CSi4 (C2/m) by PET-OMat-S (machine-learned potential) -> ΔHf 0.36 eV/atom
GeSi3 (Cm, monoclinic) by DFT (r2SCAN) -> lattice parameter a 13.97 Å, cell length b 3.884 Å, unit-cell edge length c 6.404 Å, volumetric mass density 3.023 g/cc, average nearest-neighbor distance 2.352 Å, lattice angle β of the conventional cell 97.29 degrees